1. Mo1 S6 Te2 W3 (space group Pm), biaxial ε_∥ = -0.75%, (001) plane: PBE+D3(BJ) hole mass (harmonic mean over directions) 0.906 m_e, energy relative to the unstrained cell 1.771 meV/atom, mean in-plane stress, positive in tension -1.863 GPa